Computed values

Sc18C2O6N9H (Pmmm) by r2SCAN meta-GGA → width of the spectral range with hyperbolic behavior 0.00 eV, CIELAB chroma C*ab 3, CIE 1976 lightness (L*) 48, red–green coordinate a* 0.00, b* component in CIE L*a*b* color space -3, lowest plasma energy Ep over electric-field directions 2.67 eV
cubic Pb3TlSr4 (Im-3m, #229) by r2SCAN meta-GGA → width of the spectral range with hyperbolic behavior 0.00 eV, CIELAB chroma C*ab 24, CIE 1976 lightness (L*) 82, red–green coordinate a* 6, b* component in CIE L*a*b* color space 23, lowest plasma energy Ep over electric-field directions 5.60 eV